Simulation summary

a (110) superlattice of perovskite SrTiO3 and SrZrO3, 1 and 3 cation planes in turn, stress-free, space group P21, pseudocubic axes a ≤ b, single domain at 0 K and fixed strain; LDA (remark: not checked against measurements; the cell is polar, so this may be a frozen ferroelectric's response; omits the quantum motion that keeps real SrTiO3 non-polar); permittivity between fields of ±1 MV/cm (normal to the layers): 42.6; polarization induced by 1 MV/cm (normal to the layers): 3.68 μC/cm²; energy density stored at 1 MV/cm (normal to the layers): 1.82 J/cm³
two-atom system of uncharged Os and Tl in free space, lowest electronic state found, relative to the separate atoms; scalar-relativistic r2SCAN (remark: not checked against measurements; lacks spin-orbit coupling, which matters here); interaction energy (2 Å apart): 2.770 eV; interaction energy (2.2 Å apart): -0.591 eV; interaction energy (2.4 Å apart): -1.992 eV
BP in F-43m, Sn on P's site at the coherent twin boundary on (111), a rotation twin, charge -1; PBEsol on rescaled r2SCAN geometries (VASP) (remark: not checked against measurements; uncertain by about 0.005 eV from the potential step across the fault); segregation energy (on the site nearest the fault plane, negative if bound, from the side of the polar fault on which the guest's energy is lower): -0.163 eV
pristine InP(110), band of the torsion of CH3 bonded to N (mixed with the skeletal bend at N bonded to two C and In; skeletal bend at In bonded to N and three P; one mode per cell) at the reacting site after the step SiMe3(NMe2) → SiMe3* + NMe2*, 1.5 nm² cell; r2SCAN+rVV10 (remark: the product may have lower forms); share of the named motion in the band: 45 %
bare Ta(110), F atom (bonded to 3 Ta of the surface; one of 4 alike) of reacted hexafluorobutadiene (split into 4 × F (on Ta) and C4F2 (on Ta)), coverage 0.81 per nm²; RPBE ΔSCF on r2SCAN+rVV10 geometries (remark: its lab check passed, but had no case like this; other products may be lower); core-level F 1s binding energy (from the Fermi level, calibrated to one measured line): 685.27 eV
β-Ga2O3 in C2/m, Cl on O's site next to Fe on Ga's site, charge +1, spin 5/2, on the O site with 3 Ga at a mean 1.91 Å and the Ga site with 6 O at a mean 2.00 Å, about C1 symmetry, nucleus: O with 2 Ga at 1.84 to 1.85 Å and 1 Fe at 1.93 Å, 1.93 Å from the atom with the most spin; PBEsol on HSE06 geometries; isotropic ¹⁷O hyperfine coupling a: -16.2 MHz; axial ¹⁷O hyperfine coupling b (A∥ = a + 2b): 2.10 MHz; quadrupole coupling eQVzz/h of ¹⁷O: 5.12 MHz; net spin on the atom (in its Voronoi cell): 0.174 electrons
α-cristobalite SiO<sub>2</sub>(101) surface with 4.9 single silanol groups/nm², reaction O-H* + SiMe(OMe)3 + H2O → O-SiMe(OMe)2* + MeOH + H2O (first ligand exchange), 1.63 nm² cell; transition-state theory on r2SCAN+rVV10 (remark: this method missed its lab check on barriers); log10 of the rate constant of crossing the barrier in s⁻¹ (from the adsorbed state, 100 °C): -4.5; log10 of the rate constant of crossing the barrier in s⁻¹ (from the adsorbed state, 200 °C): -1.3; log10 of the rate constant of crossing the barrier in s⁻¹ (from the adsorbed state, 300 °C): 0.8; log10 of the rate constant of crossing the barrier in s⁻¹ (from the adsorbed state, 400 °C): 2.3
the reaction SiH3Cl* → SiH3* + Cl* on Ni/Si-terminated NiSi(111) precovered with 1.9 acac per nm², 1.54 nm² cell, acac: acetylacetonate; harmonic transition-state theory on RPBE//rev-vdW-DF2 (remark: getting through the layer probably has a higher barrier); log10 of the backward rate constant in s⁻¹ (300 °C, per site at unit coverages): -0.6; log10 of the reaction probability per collision from the gas (300 °C, if the layer doesn't block it): -10.3
gaseous TeCl(OSiMe3), name: chloro(trimethylsiloxo)tellurium; binary-encounter-Bethe (BEB) theory on G0W0 levels//ωB97X-D3(BJ) (remark: not checked against measurements); electron-impact ionization rate coefficient (Maxwellian electrons, kT = 2 eV): 8.3e-16 m³/s; electron-impact ionization rate coefficient (Maxwellian electrons, kT = 3 eV): 5.8e-15 m³/s; electron-impact ionization rate coefficient (Maxwellian electrons, kT = 5 eV): 3.5e-14 m³/s; electron-impact ionization rate coefficient (Maxwellian electrons, kT = 10 eV): 1.7e-13 m³/s
gallium mononitride, aluminum–vacancy complex (Al<sub>Ga</sub>–V<sub>Ga</sub>), net spin 2 μB at charge -1 and 1 μB at charge -2; DD-r2SCAN (remark: such values missed their lab check); vertical emission energy if radiative (electron capture at charge -1): 0.95 eV; vertical photoionization energy (electron release from charge -2): 2.18 eV; vertical emission energy if radiative (hole capture at charge -2): 1.51 eV; vertical photoionization energy (hole release from charge -1): 2.74 eV
Si2N2O in Cmc21, P on Si's site, net spin 0 μB at charge -1 and 1 μB at charge -2; HSE06 (remark: it has rearranged away from the named sites; one charge is never the lowest (negative U); other motions may carry the capture; from an extrapolated curve; such barriers missed their lab check, and real ones can be far lower); Marcus capture barrier (hole capture at charge -2): 1.92 eV
CHF3 adsorbed on bare MgO(100), coverage 0.71 per nm², intact; ωB97M-V//r2SCAN+rVV10 (remark: not checked against measurements); adsorption energy (negative if bound): -0.35 eV